DFT results

With r²SCAN+rVV10, we obtain for C2HO2Br3 (space group C2/c) a bromine 4p occupation number per atom of 4.9 and an occupied Br 4p band centre relative to the VBM of -1.48 eV.